{"compound": "Sc5Ir4Pd", "space_group": "P4/mmm", "method": "PET-OMAD-S (machine-learned potential)", "bulk elastic modulus [GPa]": 150}